Calculations on spinel MgSc2Se4 in Fd-3m with the study of doping limits (r2SCAN+rVV10, against HSE06's band edges) yield a p-type Fermi level limit above Ev of -0.04 eV and an E_CBM − E_pin for n-type doping of -0.23 eV.

With r2SCAN meta-GGA, we obtain for tetragonal WP2O7 in I-42d a maximum on-site magnetic moment of 0.90 μ_B, a spontaneous magnetization of 0.00 T, a magnitude of the spin polarisation of the Fermi-level density of states of 0.00 % and an energy by which FM order is favored over the best competing order of -6 meV per magnetic atom.

Calculations on monoclinic ordered Hf1.5Zr0.5N (10-1) in C2/m with r2SCAN meta-GGA yield a surface energy of 1.77 J/m².

Calculations on tetragonal TiCl2F2 in I4_1/a with r2SCAN meta-GGA yield a bulk modulus B of 10 GPa.

Calculations on LaDyO2Cl2 in P4mm with r2SCAN+rVV10 (remark: 4f levels left out) yield a calculated direct gap Eg^dir of 4.59 eV.

Calculations on tetragonal Ti2IrIn in P4/nmm with GGA-PBEsol yield a cell volume per atom of 16.9 Å3/atom.

With r2SCAN+rVV10, we obtain for trigonal Sc5GeTa18S36 in P312 a Wulff-shape surface energy Σγ_hkl A_hkl/ΣA_hkl of 0.63 J/m², an area fraction of the dominant facet family in the Wulff shape of 74 %, a flatness of the equilibrium crystal habit of 5.31, an elongation ratio of the Wulff shape of 1, a sphericity of the Wulff shape of 0.59 and a 5 nm particle formation energy of -1.340 eV/atom.

With r2SCAN meta-GGA, we obtain for tetragonal LiScGeO4 in P4_122 a magnetization M of 0.00 Bohr magnetons per atom.